When a surface Si atom (bonded to 3 N, and to Cl of the adsorbate; 0.2 Å below the adsorbate-free surface's top heavy atom) beside reacted HCl (split into Cl (on Si) and H (on N)) on clean β-Si3N4(0001) surface (adsorbate coverage of 0.67 per nm²) is calculated with HSE06 ΔSCF on r2SCAN+rVV10 geometries (remark: its lab check passed, but had no case like this; the surface is metastable, as it has a lower form; other products may be lower), the Si 2p3/2 core ionization energy (relative to the vacuum level of the surface with no adsorbate, calibrated using one experimental peak) is 107.71 eV and the Si 2p3/2 core-level shift with respect to the substrate line is 0.90 eV.
When the reaction C5H7O2* + H* → Hacac at a full inhibitor layer of acetylacetone (enol) (bound by Hacac + OH* → C5H7O2* + H2O; 2.0 per nm²) on a-TiO2 with a surface OH coverage of 4.1 per nm² (1.46 nm² of surface per supercell) is calculated with rev-vdW-DF2//r2SCAN+rVV10 (remark: r2SCAN+rVV10 missed its lab check on layers' densities and losses; a higher saddle may lie on the way; one patch of a glass that a learned potential made), the activation barrier is 0.40 eV.
We ran r2SCAN+rVV10 on Lu/Nb co-doped orthorhombic Pbcn HfO2 with 12.5% Lu and 12.5% Nb on the cation sites (zero external stress, random alloy modelled by one Hf24Lu4Nb4O64 SQS) and found that its CN_eff(O) is 2.8 and its average length of bonds to O is 2.072 Å.
When substitutional N on the P site in cubic gallium phosphide (neutral defects at 1e20 cm⁻³) is calculated with PBEsol (partly with r2SCAN force constants) + T-matrix and Boltzmann transport (remark: the same calculation in r2SCAN missed its lab check), the drop in κ_lat at room temperature is 28 % and the increase in inverse thermal conductivity at room temperature is 3.9 m K/kW.
When a substitutional W atom in face-centered cubic platinum is calculated with DFT-PBEsol (remark: this method missed its lab check), the trace of the relaxation volume tensor is 0.1 Å^3, the strain derivative of the formation energy under tensile biaxial strain in the (111) plane is -1 meV/% and the formation energy change per unit tensile strain under [100] uniaxial stress is 0 meV/%.
When solid Al(C4H11N)(Me)Cl2 (C4H11N has SMILES CC(C)(C)N) (molecular crystal, space group P212121, 4 formula units per primitive cell) is calculated with rev-vdW-DF2 (remark: this method missed its lab check on differences between like compounds; melting and decomposition are ignored; this method overstates metal-organics' vapor pressures, on average over tenfold; this functional's sublimation energies depend on the pseudopotentials), the common logarithm of the equilibrium vapor pressure in Pa at 25 °C is -3.4, the common logarithm of the equilibrium vapor pressure in Pa at 100 °C is 0.5, the common logarithm of the equilibrium vapor pressure in Pa at 150 °C is 2.3, the common logarithm of the equilibrium vapor pressure in Pa at 200 °C is 3.7 and the sublimation point at 1 Torr is 417 K.
When the dissociation of Al(Me-amd)I2* to Al(Me-amd)I* and I* on Al/Co-terminated CoAl(110) (Me-amd: N,N'-dimethylacetamidinate) is calculated with RPBE//rev-vdW-DF2 (remark: an adsorbate has partly split), the intrinsic activation energy of the surface step, from the adsorbed reactant is 0.13 eV.
We ran LAK ΔSCF on r2SCAN geometries on an In atom (neighbours O at 2.13, 2.15, 2.17, 2.25 and 2.38 Å; H at 1.92 Å; nearest metal Ga at 3.14 Å; 1.92 Å from the defect) at an O vacancy holding two H (charge +2; as one H on metal and a hydroxyl; the missing O was bonded to 3 In and 1 Zn; nearest metals In at 2.1 Å, In at 2.1 Å, In at 2.6 Å, Zn at 2.7 Å and Ga at 3.2 Å) in InGaZnO4 quenched into the amorphous state at 3 K ps⁻¹ (remark: not checked against measurements; a learned potential made the glass; without the cell's charged background, about 0.2 eV higher per unit of positive charge) and found that its In 3d core-level binding energy shift relative to the In average in the defect-free film is 0.16 eV.
We ran ωB97M-V/C-PCM//B3LYP-D4 on the hydrolysis of the Si–O bond of Si(OCH2CH3)3-OCH2CH3 in aqueous solution (in neat water with 3 additional explicit waters, associative route) (remark: this method missed its lab check; the change with temperature is unreliable) and found that its log10 k (Eyring, per bond, k in s⁻¹, 80 °C, pure water) is -5.7 and its log10 k (Eyring, per bond, k in s⁻¹, 160 °C, pure water) is -4.2.
We ran rev-vdW-DF2 on r2SCAN+rVV10 geometries on one H2 molecule in amorphous Si40C44H60 (SiC:H, [H] = 42 at.%) (one cell, at the bottleneck, ring composition Si11C11, d(center–nearest atom, pristine glass) = 1.59 Å, contact d_min = 1.66 Å (H···H)) (remark: not checked against measurements; the glass is a bond-switching model) and found that its overall permeation barrier along the optimal minimum-energy path (MEP) through the glass, referenced to the isolated gas species is 0.82 eV and its migration energy E_m (deepest site to the peak of the lowest-barrier path across the glass) is 0.92 eV.
When the reaction La-O + H2O → La-OH + H-O of one molecule with one La-O bond in amorphous LaAlO3 (at one 2.5 Å bond picked as typical, with the attacked La bonded to 8 O, and the leaving O to 1 Al and 3 La at angles of 92°, 98° and 104° to the bond) is calculated with PBE0-D3(BJ) on r2SCAN+rVV10 geometries (remark: not checked against measurements; a learned potential made the glass; other bonds change too; the search is unsure in glasses with a metal), the E(pre-reaction complex) − E(empty glass) − E(free molecule) is -0.56 eV.
When hexagonal InNiLa [P-62m, hexagonal] (r2SCAN-optimized geometry) is calculated with LAK + Boltzmann transport with a constant relaxation time (remark: the same calculation in r2SCAN missed its lab check on Hall coefficients for a constant mean free path; so anisotropic that a polycrystal's value can lie far from the mean), the initial slope dρ_H/dB of the ordinary Hall resistivity for B ∥ a at 295 K (negative if electron-like) is 2.94 ×10⁻¹⁰ m³/C, the R_H (ordinary, B → 0, B ∥ c, T = 295 K, negative if electron-like) is 7.68 ×10⁻¹⁰ m³/C and the direction-averaged ordinary low-field Hall coefficient R_H at 295 K (negative for electrons) is 4.52 ×10⁻¹⁰ m³/C.
When polar orthorhombic (space group No. 29) Hf0.5Zr0.5O2 co-substituted with Gd (6.25% of cation sites) and Ga (6.25% of cation sites) plus compensating O-site vacancies (3.12% of O sites) (σ = 0, Hf14Zr14Gd2Ga2O62 SQS (one configuration), homogeneous P reversal through Pbcm, O anions traversing the metal planes) is calculated with DFT (LDA) (remark: the same calculation in r2SCAN+rVV10 missed its lab check; includes an atom's hop to another site; real films switch at far lower fields), the intrinsic E_c from the steepest slope of the path (forward) is 20.1 MV/cm and the ideal coercive field from the steepest point of the switching energy profile, backward is 15.2 MV/cm.
When Cl in an interstitial position in diamond-cubic germanium [Fd-3m, cubic] is calculated with DD-RSH-CAM + a hydrogenic model with r2SCAN's band mass (remark: an unsure finite-size correction; a lower state may be missing; spin-orbit coupling matters here, and is left out; too shallow, from the light mass at Γ; this method missed its lab check), the donor level (+/0) above E_v is 0.71 eV and the donor ionization energy (+/0) is 0.00 eV.
When the reaction RuCl(CO)3* → RuCl(CO)2* + CO* on Ru(0001) is calculated with RPBE//rev-vdW-DF2 (remark: an earlier saddle may be higher), the intrinsic activation energy of the surface step, from the adsorbed reactant is 0.26 eV.
When a Si dangling bond (backed by two O and one Si) with P in place of the Si near the interface of SiO2 on Si(110) (a-SiO2 side of interface 1, d = 1.4 Å) is calculated with DFT-HSE06 (remark: one site in one model; one charge is only metastable; this method missed its lab check), the E(+1/0) − E_V, with E_V of Si is -0.35 eV.
We ran ωB97X-D3(BJ) on gaseous Nb(CH3)4Cl and found that its μ is 1.03 D.
We ran ωB97M-V//ωB97X-D3(BJ) on the gas-phase dissociation HiPr-amd⁺ → (CH3)2CHNC(CH3)NH + iPr⁺ (parent molecule: N,N'-diisopropylacetamidine) (remark: not checked against measurements) and found that its dissociation energy at 0 K is 3.03 eV.
When the asymmetric 46.8° grain boundary (1 -12 8)/(14 -3 2) (Σ19) in CsCl-type NiAl is calculated with RPBE (remark: not checked against measurements), the specific grain boundary energy is 1.15 J m⁻².
We ran PBE0-D3(BJ)//ωB97X-D3(BJ) on gaseous IrOI2⁻ (triplet, anion of: diiodooxoiridium) (remark: the singlet is spin-contaminated, so the true gap is probably about twice this) and found that its electronic energy difference (singlet minus triplet) is 0.25 eV.
When the reaction HfCp(OMe)3 → C8H13HfO3* + H* (by C-H scission; HfCp(OMe)3 = (cyclopentadienyl)trimethoxohafnium) on bare cobalt(0001) (surface cell area 0.84 nm², p = 10 Pa) is calculated with transition-state theory on r2SCAN+rVV10 (remark: this method missed its lab check on sticking probabilities; crowded by its periodic images), the Arrhenius activation energy of the surface reaction starting from the adsorbed state at 250 °C is 0.60 eV, the log10 of the prefactor of the reaction from the adsorbed state in s⁻¹ at 250 °C is 13.0, the log k (base 10, k in s⁻¹) for the surface reaction from the adsorbed state at 250 °C is 7.3, the log10 k_r (reverse reaction, k_r in s⁻¹) at 250 °C is 5.1 and the log10 of the reactive sticking coefficient at 250 °C is 0.0.
When tetragonal Co2HfSi2 [I4/mmm, tetragonal] (single-crystalline, specularity parameter p = 0, average over crystal orientations) is calculated with r2SCAN + a Boltzmann size-effect model (remark: not checked against measurements; its bulk resistivity comes from a calculation that missed its lab check), the square-wire resistivity at 295 K and 5 nm linewidth is 43.4 micro-ohm cm, the square-wire resistivity at 295 K and 10 nm linewidth is 28.8 micro-ohm cm, the square-wire resistivity at 295 K and 20 nm linewidth is 21.3 micro-ohm cm and the square-wire resistivity at 295 K and 50 nm linewidth is 16.9 micro-ohm cm.
We ran RPBE ΔSCF on r2SCAN+rVV10 geometries on a Cl atom (bonded to Mo, and to 2 Cu of the surface; one of 2 alike) of intact adsorbed MoOCl4 on clean (111) surface of copper (adsorbate coverage of 1.14 per nm²) (remark: its lab check passed, but had no case like this; at best metastable, as a reacted form is lower) and found that its BE(Cl 2p3/2) relative to the Fermi edge with single-line experimental calibration is 198.83 eV.
We ran ωB97M-V//ωB97X-D3(BJ) on the gas-phase ion-pair formation e⁻ + B(AsH3) → B⁻ + AsH3⁺ + e⁻ (remark: not checked against measurements) and found that its thermochemical threshold at 0 K is 9.58 eV.